Calculated properties

LDA run on MgCuP (P63mc) (remark: doubtful: it includes the strain energy of another functional's geometry) finished: formation energy = -0.43 eV/atom